Formula  Symmetry  Method  Enthalpy of formation [eV per atom]
ThPdN  P4/nmm  r2SCAN+rVV10  -1.3
AcTe3  Cmcm  r2SCAN+rVV10  -1.3